1. MgFe2NbO6 (P1): r²SCAN+U hole effective mass along a direction 20° from [110] 25 m0